{"compound": "OH-terminated amorphous Al2O3 (7.2 OH nm⁻²)", "system": "tricarbonyl(trimethylenemethane)ruthenium adsorbed on a full inhibitor layer of aniline (bound by aniline + OH* → C6H6N* + H2O; 4.5 per nm²), less one molecule per cell,, lateral cell area: 1.11 nm²", "method": "rev-vdW-DF2//r²SCAN+rVV10", "remark": "not checked against measurements; one patch of a glass that a learned potential made; the slab has a lower form", "molecular ΔE_ads (negative for binding) [eV]": -0.43}
{"compound": "CH2CHCH* on Ru(0001)", "method": "rev-vdW-DF2", "smallest bond length between C of the adsorbate and Ru of the surface [Å]": 2.05, "smallest bond length between H of the adsorbate and Ru of the surface [Å]": 1.95, "longest intra-adsorbate C-H bond length [Å]": 1.15, "maximum C–C bond distance in the adsorbate [Å]": 1.45}
{"compound": "the gas-phase dissociative electron attachment e⁻ + CHFClI → CHClI⁻ + F", "method": "CCSD(T)//ωB97X-D3(BJ)", "remark": "not checked against measurements", "E_th (thermochemical, 0 K) [eV]": 2.81}
{"compound": "β-phase Si3N4(0001) with surface group densities of 6.0 nm⁻² (NH2) and 6.0 nm⁻² (NH)", "system": "reaction N-SiH2(NEt2)* + H → N-SiH2* + HNEt2 (ligand's removal by a hydrogen atom; following N-H* + SiH2(NEt2)2 → N-SiH2(NEt2)* + HNEt2; the grafted Si is bonded to one NH of the surface), 1.50 nm² slab cell", "method": "r²SCAN+rVV10", "zero-point energy correction to the adsorption energy before reaction [eV]": 0.02, "change in the reaction energy on including ZPE, for separated reactants going to separated products [eV]": 0.22}
{"compound": "the gas-phase dissociation RhCp(PH3) → RhCp + PH3", "method": "PBE0-D3(BJ)//ωB97X-D3(BJ)", "remark": "not checked against measurements; a ground state's spin is unsure", "BDE at 0 K [eV]": 1.61}
{"compound": "BeTe", "space_group": "F-43m", "system": "twin lamella with a thickness of 3d (d = interplanar spacing) on (111), two interfaces together, periodic repeat of 59 Å", "method": "HSE06 on r²SCAN geometries", "remark": "not checked against measurements", "calculated energy gap E_g of the pristine crystal (no fault) [eV]": 2.690}
{"compound": "hexagonal Al0.75Sc0.25N (layered, basal planes fixed flat) with site occupancies of 2.08% Mg (cation) and 2.08% O (anion)", "system": "unstressed, disorder represented by a single Al35Sc12MgN47O quasirandom cell", "method": "r²SCAN+rVV10", "effective coordination of Al atoms": 4.6, "average length of bonds to Al [Å]": 1.968, "effective coordination of Sc atoms": 4.9, "average length of bonds to Sc [Å]": 2.100, "effective coordination of Mg atoms": 4.7, "average length of bonds to Mg [Å]": 2.062}
{"compound": "Zr-substituted rutile TiO2 (1 Zr_Ti per 8-f.u. cell)", "system": "(110) film coherently strained to IrO2, space group P1, ideal rutile axes with a ≤ b", "method": "DFT-LDA", "remark": "not checked against measurements; for one orientation of the dopants; undoped rutile TiO2 comes out much too soft; includes local shifts around the defects", "mean polar off-centring of titanium along the a axis [Å]": 0.021, "b component of the average Ti polar displacement [Å]": 0.008, "avg. Ti polar shift ∥ c [Å]": 0.101}
{"compound": "gas-phase dissociative electron attachment e⁻ + SiH3(CH2tBu) → SiH2(CH2tBu)⁻ + H", "method": "ωB97M-V//ωB97X-D3(BJ)", "remark": "not checked against measurements", "E_th (thermochemical, 0 K) [eV]": 2.62}
{"compound": "ZnGaInO4", "space_group": "P2/m", "system": "Se_O defect, ordered cations, at the O site with nearest neighbours 1 Ga + 3 In (d_avg = 2.15 Å), spin moment 0 μB in the +4 charge state and 1 μB in the +3 charge state", "method": "hybrid DFT (HSE06)", "remark": "it has rearranged away from the named sites; one charge is never the lowest (negative U); an unsure charge correction", "(4+/3+) level relative to the valence band maximum [eV]": 1.71, "(4+/3+) level's depth below the conduction band minimum [eV]": 1.31}
{"compound": "bare Mo(110)", "system": "reaction [S]* + Mo(CO)6 → [S]Mo(CO)5* + CO at a full inhibitor layer of hexanethiol (bound by HexSH → C6H13* + S* + ½ H2; 2.6 per nm²), 1.54 nm² cell, gas at 10 Pa", "method": "transition-state theory on rev-vdW-DF2//r²SCAN+rVV10", "remark": "not checked against measurements; an unconfirmed saddle; with estimated vibrations", "log10 of the rate constant from the adsorbed state in s⁻¹ at 250 °C": 1.3}
{"compound": "clean TiSi2(001) with the C54 structure", "system": "reaction MoO2Cl2 → MoO2Cl* + Cl* at a full inhibitor layer of acetylacetone (enol) (bound by Hacac → C5H7O2* + H*; 2.6 per nm²), lateral cell area: 1.57 nm²", "method": "rev-vdW-DF2//r²SCAN+rVV10", "remark": "not checked against measurements; from a constrained structure, not a true saddle; the inhibitors move aside, over an unknown barrier; the slab has a lower form; the top may be a constrained point on the way into the layer", "ΔE_TS (vs. separated reactants) [eV]": -0.64}
{"compound": "tetragonal (P42/nmc) HfO2:In with In at a cation-site fraction of 6.25% and compensating V_O at an O-site fraction of 1.56%", "system": "film constrained in plane to the (111) net of the polar phase, biaxially strained by -2%, own lowest-energy orientation, alloy modeled by one Hf30In2O63 SQS", "method": "DFT (PBEsol)", "remark": "not checked against measurements; the tetragonal cell is distorted, and is tetragonal only on average", "shortest edge length of the pseudo-cubic unit cell [Å]": 5.116, "intermediate pseudocubic lattice constant [Å]": 5.119, "largest pseudocubic lattice parameter [Å]": 5.258}
{"compound": "aqueous cleavage of the Hf-N bond of Hf(NH2)3-NHHf(NH2)3 (a cluster model of a nitrogen-rich nitride of Hf) by HF with H3O⁺", "system": "explicit solvation by 3 extra waters, 1 molar etchant in preassociated form, bond from metal to entering group formed first", "method": "ωB97M-V/C-PCM//B3LYP-D4", "remark": "this method missed its lab check; the change with temperature is unreliable; the metal has fewer neighbors than in many solids, so may react far more easily than its film; the metal may hold too few waters; ωB97M-V's barriers on metals are below measured ones; forms with a further bridge, which can be much lower, were left out", "log10(k_Eyring/s⁻¹) per bond at 80 °C with 1 mol/L pre-associated etchant": 7.4}
{"compound": "a-In–Ga–Zn–O with cation ratio In:Ga:Zn = 1:1:4", "system": "O atom (bonded to 2 In and 1 Zn; to 3 In and 1 Zn without the defect; 3.18 Å from the defect) at an O vacancy holding two H (charge 0; as two H on metals; the missing O was bonded to 4 Zn; nearest metals Zn at 1.9 Å, Zn at 2.0 Å, Zn at 2.1 Å, Zn at 2.1 Å and Zn at 3.7 Å)", "method": "HSE06 on r²SCAN geometries", "remark": "such values missed their lab check; a learned potential made the glass; includes a lasting rearrangement of the glass", "¹⁷O quadrupole coupling C_Q (eQV_zz/h) [MHz]": 5.49}
{"compound": "β-Ga2O3", "space_group": "C2/m", "system": "Ga_i defect, most stable geometry for each charge state", "method": "DD-r²SCAN", "remark": "not checked against measurements", "relaxation volume of the defect with charge +3, electron chemical potential at the VBM [Å3]": 16.0, "Ω_rel for q = +3 with E_F at the conduction-band minimum [Å3]": 37.6, "linear strain dependence of the formation energy under in-plane biaxial tension on (001), defect charge +3, Fermi level pinned at the valence band edge [meV/%]": -221, "formation energy strain slope, uniaxial tension ∥ [100], q = +3, E_F − E_VBM = 0 [meV/%]": -77}
{"compound": "two-atom system of uncharged C and Sr in free space", "system": "lowest-energy electronic solution found, classical scattering integral over the repulsive part of the pair potential, C impact on Sr at rest, energy as E_lab", "method": "scalar-relativistic r²SCAN", "remark": "not checked against measurements", "S_n at 114 eV [eV Å²]": 60.7, "S_n at 341 eV [eV Å²]": 105, "S_n at 1137 eV [eV Å²]": 158, "S_n at 3411 eV [eV Å²]": 202}
{"compound": "the gas-phase reaction Cu(iPr-amd) → CuH + CH3CH(CH3)NC(CH3)NC(CH3)CH3", "system": "iPr-amd: N,N'-diisopropylacetamidinate", "method": "transition-state theory on PBE0-D3(BJ) with Lindemann falloff", "remark": "the same calculation in ωB97M-V missed its lab check on main-group rates; the saddle lies below the separated products", "common logarithm of the gas-phase rate coefficient in s⁻¹ at 300 °C, N2 pressure 100 Pa": 5.7}
{"compound": "diamond-cubic Ge", "space_group": "Fd-3m", "system": "O on Ge's site, charge -1, 1 unpaired electron, O relaxed off the site, like an interstitial beside a vacancy, no free-carrier scattering, 1e20 defects/cm³", "method": "r²SCAN + T-matrix and Boltzmann transport", "remark": "this method missed its lab check on dopants that give free carriers; leaves out scattering by the defect's spin or reorientation; rough, as an atom is too loosely held to be harmonic", "mean phonon-defect scattering rate at 0.5 THz (force-constant perturbation only) [ns⁻¹]": 1.2, "mean phonon-defect scattering rate at 1 THz (force-constant perturbation only) [ns⁻¹]": 5.1, "mean phonon-defect scattering rate at 1.5 THz (force-constant perturbation only) [ns⁻¹]": 80, "mean phonon-defect scattering rate at 2 THz (force-constant perturbation only) [ns⁻¹]": 110, "mean phonon-defect scattering rate at 3 THz (force-constant perturbation only) [ns⁻¹]": 89, "mean phonon-defect scattering rate at 4 THz (force-constant perturbation only) [ns⁻¹]": 65}
{"compound": "reaction 6 AlH3(N(CH3)3)(g) + 1/2 [ScBr3]2(g) → Al3Sc(s) + 3 AlBr(g) + 6 N(CH3)3(g) + 9 H2(g)", "method": "r²SCAN+rVV10//rev-vdW-DF2", "remark": "this method missed its lab check, putting depositions too far uphill", "ΔE_rxn (electronic) [eV]": 6.12, "ΔG_rxn (200 °C, each gas at 1 bar) [eV]": -1.19, "ΔG_rxn (300 °C, each gas at 1 bar) [eV]": -2.60, "ΔG_rxn (400 °C, each gas at 1 bar) [eV]": -4.03}
{"compound": "h-BN-like Al0.67Sc0.33N with 8.33% Y substitution on the cation sublattice, layers constrained to be planar", "system": "on a wurtzite-phase (0001) template at 0% epitaxial strain, single quasirandom Al28Sc16Y4N48 supercell", "method": "r²SCAN+rVV10", "effective coordination of Al atoms": 3.5, "average length of bonds to Al [Å]": 1.874, "effective coordination of Sc atoms": 4.3, "average length of bonds to Sc [Å]": 2.055, "effective coordination of Y atoms": 4.5, "average length of bonds to Y [Å]": 2.176}
{"compound": "PH3 adsorbed on single-layer WS2 without a substrate", "system": "molecular adsorption, coverage 0.72 nm⁻²", "method": "RPBE-D3//r²SCAN+rVV10", "remark": "not checked against measurements", "adsorbate binding energy E_b (more negative = stronger binding) [eV]": -0.21}
{"compound": "monoclinic HfO2", "space_group": "P21/c", "system": "Si on Hf's site, charge -2", "method": "DFT (r2SCAN)", "distance between Si and its 4th closest O neighbour [Å]": 2.73, "k_stretch(Si–O) for the 4th nearest O [eV/Å²]": 0.6, "distance between Si and its 5th closest O neighbour [Å]": 2.73, "k_stretch(Si–O) for the 5th nearest O [eV/Å²]": 0.4, "distance between Si and its 6th closest O neighbour [Å]": 2.75, "k_stretch(Si–O) for the 6th nearest O [eV/Å²]": 0.3}
{"compound": "oxygen incorporated interstitially at the coincidence phase boundary between (111)-oriented Al3Sc and Ti-terminated, (111)-oriented TiN", "system": "A = 0.87 nm² per solute, coincidence lattice of 1:4 surface meshes, azimuthal rotation 0°, TiN strained by -3.4% and -3.4%", "method": "DFT (PBEsol)", "remark": "the same calculation in r2SCAN missed its lab check; an idealized interface, with no sites tried inside the TiN; the conductor would break within itself first", "free-surface minus interface segregation energy per solute atom (Rice-Wang, negative = embrittling), with the solute on the TiN fracture surface [eV]": -2.03}
{"compound": "Al4Sr10Si6O", "space_group": "Immm", "system": "r2SCAN-optimized geometry with lattice parameters a < b < c", "method": "hybrid DFT (HSE06)", "Sharvin conductance per unit area through the (001) plane [×10¹⁵ S/m²]": 0.0104, "Sharvin conductance per unit area through the (100) plane [×10¹⁵ S/m²]": 0.126, "Sharvin conductance per unit area through the (010) plane [×10¹⁵ S/m²]": 0.00831, "Sharvin conductance per unit area through the (110) plane [×10¹⁵ S/m²]": 0.118, "Sharvin conductance per unit area through the (101) plane [×10¹⁵ S/m²]": 0.122, "Sharvin conductance per unit area through the (011) plane [×10¹⁵ S/m²]": 0.00969}
{"compound": "two-atom system of uncharged Ne and Os in free space", "system": "lowest state found, E_int/V_nn, with V_nn the nuclear repulsion energy", "method": "scalar-relativistic r²SCAN", "remark": "not checked against measurements; lacks spin-orbit coupling, which matters here", "screening function χ at an internuclear separation of 0.9 Å": 0.0105, "screening function χ at an internuclear separation of 1 Å": 0.00742, "screening function χ at an internuclear separation of 1.1 Å": 0.00516, "screening function χ at an internuclear separation of 1.2 Å": 0.00356, "screening function χ at an internuclear separation of 1.3 Å": 0.00246, "screening function χ at an internuclear separation of 1.4 Å": 0.00172}
{"compound": "aqueous [Cd(OH)3(H2O)]⁻", "system": "distorted tetrahedral, singlet", "method": "ωB97M-V/SMD//B3LYP-D4 with no outer waters", "intrinsic atomic orbital partial charge on cadmium [e]": 1.52, "mean IAO charge of the hydroxo ligands [e]": -0.85, "IAO charge on the water ligand [e]": 0.03, "maximum hydrogen IAO charge [e]": 0.423}
{"compound": "α-cristobalite SiO2(101) with 4.9 single silanols per nm²", "system": "N atom (in C6H19GaN3; bonded to 2 C and Ga) of reacted Ga(NMe2)3 (turned into C6H19GaN3 (with H from the slab, on O)), coverage 0.61 per nm²", "method": "PBEsol ΔSCF on r²SCAN+rVV10 geometries", "remark": "its lab check passed, but had no case like this; other products may be lower", "N 1s core-electron binding energy (CEBE) from the adsorbate-free substrate's vacuum level on a scale anchored to one measured line [eV]": 403.69}
{"compound": "F⁻ + GeF3(PH3)⁺ ion-pair channel of gas-phase GeF4(PH3) under electron impact", "method": "B2GP-PLYP-D3(BJ)//ωB97X-D3(BJ)", "remark": "not checked against measurements", "E_th (thermochemical, 0 K) [eV]": 8.76}
{"compound": "a-HfSi", "system": "melted and then quenched", "method": "DFT (PBEsol)", "remark": "a learned potential made the glass", "typical Hf–Hf nearest-neighbor distance [Å]": 3.04, "typical distance from Hf to its nearest Si neighbor [Å]": 2.64, "typical Si–Si nearest-neighbor distance [Å]": 2.46}
{"compound": "t-phase HfO2 (space group P42/nmc) with 3.12 cation% Sc and 3.12 cation% Ta", "system": "unstressed, disorder represented by a single Hf30ScTaO64 quasirandom cell", "method": "r²SCAN+rVV10", "remark": "the cell is held, and may deform if free", "effective phonon frequency of the polar modes [cm^-1]": 140}
{"compound": "an adlayer of TiCp on Al-terminated γ-TiAl(110)", "system": "1.83 nm² cell", "method": "r²SCAN+rVV10//rev-vdW-DF2", "remark": "not checked against measurements; at best metastable in rev-vdW-DF2; a forced packing, past saturation; the energy of spin polarization is rev-vdW-DF2's; the slab's lower magnetic state isn't used", "ΔE_f per adsorbate at 4.9 nm^-2 vs. Ti(s), CH4(g), H2(g), mean [eV]": 5.34}